First-principles data

Compound	Space group	System	experiment	Method	Remark	Result
TlAgS	Pnma	-	-	r²SCAN	-	density 7.84 g/cm³; energy above competing phases 13 meV/atom; cohesive energy 2.92 eV/atom
NaBiS2	C2/c	-	-	r²SCAN	without LO-TO splitting	top optical phonon 232 cm-1
Be7C2N2	P-4m2	-	-	HSE	-	energy of formation -0.60 eV/atom
KTlGa2Te3 (001) surface	C2/m	-	-	r2SCAN+rVV10	-	surface energy 0.29 J/m2
SrLa5BiS7	P1	-	-	r²SCAN	-	volume 25.7 Å³/atom
CaAg4Al8Si	P4mm	-	-	r²SCAN	-	resistivity at 300 K of a square wire 8 nm wide in r2SCAN, with any correction for spin-orbit coupling 26.4 μΩ cm; Drude lifetime of the electrons at 300 K in r2SCAN, with any correction for spin-orbit coupling 12.5 fs; phonon-limited resistivity at 77 K by Ziman's formula in r2SCAN, with any correction for spin-orbit coupling 2.22 μΩ cm; plasma energy in r2SCAN, with any correction for spin-orbit coupling 4.85 eV; rise of the phonon-limited resistivity with temperature at 300 K in r2SCAN, with any correction for spin-orbit coupling 0.380 % per K; ratio of the highest to the lowest resistivity by direction 3.95
PbPtO2	Imma	-	-	r²SCAN	-	density 11.68 g/cm³; energy above competing phases 8 meV/atom; cohesive energy 4.43 eV/atom
BiIn3Te2	P-3m1	(01-13) surface	-	r2SCAN+rVV10	-	surface energy 0.48 J/m2
Na7CN2	C2/m	-	-	r²SCAN	-	spin polarisation of the current, negative for the minority spin 0.00 %; highest plasma frequency of any direction 4.76 eV; resistivity times mean free path 27.2 10⁻¹⁶ Ω m²; resistivity times mean free path, along the best axis 18.2 10⁻¹⁶ Ω m²; root-mean-square Fermi velocity 7.93 10⁵ m/s; plasma frequency along a 4.76 eV
Fe4Pd3Au	I4/mmm	-	-	r²SCAN	-	energy of formation -0.07 eV/atom
Sc17Ti18N36	C2/m	-	-	r²SCAN	-	shear modulus 185 GPa; Young's modulus 445 GPa
O3-NaVO2	-	-	-	r2SCAN+U	-	volume 10.4 Å³/atom
Ba4IrO6	R-3c	-	-	r²SCAN	-	net moment 0.00 μB/atom
La3Mg2Sb3O14	R-3m	-	-	Meep, on r2SCAN with the gap of HSE06	-	wire-grid extinction ratio at 193 nm 10.6 dB; wire-grid transmittance at 193 nm 52 %
Mg2Cd3Se5	I-4m2	-	-	HSE	-	calculated band gap 2.25 eV
As2Te3	P21/c	-	band gap 1.0 eV	HSE	-	calculated band gap 1.10 eV
Sr4Mn3O10	Cmce	temperature: 300	-	HSE	-	share of the heat-carrying phonons' scattering that is by four-phonon collisions at 300 K by the Boltzmann equation in HSE06 14.7 %; free path beyond which half of the heat is carried at 300 K by the Boltzmann equation in HSE06 3.8 nm
NiPd2Sn4	R-3m	-	-	the Boltzmann equation for a metal (on r2SCAN's electron-phonon coupling, with PBEsol's spin-orbit correction)	-	mean free path of electrons at 300 K in r2SCAN, with any correction for spin-orbit coupling 12.4 nm; phonon-limited resistivity at 300 K in r2SCAN, with any correction for spin-orbit coupling 9.93 μΩ cm; resistivity at 300 K of a square wire 8 nm wide in r2SCAN, with any correction for spin-orbit coupling 18.5 μΩ cm; Drude lifetime of the electrons at 300 K in r2SCAN, with any correction for spin-orbit coupling 12.4 fs; ratio of the highest to the lowest resistivity by direction 2.64; phonon-limited resistivity at 300 K along the best direction 7.87 μΩ cm
ZrMo2O8	C2/m	-	-	G0W0 with the Bethe-Salpeter equation (from r2SCAN)	-	energy of the lowest direct exciton by G0W0 and the Bethe-Salpeter equation 3.98 eV; binding energy of the lowest singlet exciton on G0W0's levels 1.00 eV
Ti3O2N2	Cmmm	-	-	r²SCAN	-	shear modulus 148 GPa; Young's modulus 360 GPa
Ge3N4	Pmn21	-	Ge3N4 (phase not stated): density 5.25 g/cm³ (300 K)	r²SCAN	-	density 5.28 g/cm³; energy above competing phases 91 meV/atom; cohesive energy 4.47 eV/atom
Cu4CdZnO8	P2/c	-	-	r²SCAN	-	lattice thermal conductivity along a at 300 K by the Boltzmann equation in r2SCAN 1.95 W/(m K); lattice thermal conductivity along b at 300 K by the Boltzmann equation in r2SCAN 2.55 W/(m K); lattice thermal conductivity along c at 300 K by the Boltzmann equation in r2SCAN 2.17 W/(m K); free path beyond which half of the heat is carried at 300 K by the Boltzmann equation in r2SCAN 6.0 nm; mean lattice thermal conductivity with one isotope of each element at 300 K by the Boltzmann equation in r2SCAN 2.24 W/(m K); share of the heat-carrying phonons' scattering that is by four-phonon collisions at 300 K by the Boltzmann equation in r2SCAN 15.7 %
Cu2GaAl3	P-4m2	-	-	G₀W₀@r2SCAN	-	lifetime of electrons at 2 eV by G0W0 16.3 fs; inelastic mean free path of electrons at 2 eV by G0W0 16.6 nm; inelastic mean free path of electrons at 5 eV by G0W0 3.5 nm; lifetime of holes at 2 eV by G0W0 9.0 fs; inelastic mean free path of holes at 2 eV by G0W0 8.1 nm
Sc7SiS5	Cmcm	-	-	r2SCAN, from the optical spectrum	-	plasma energy of the free electrons 2.36 eV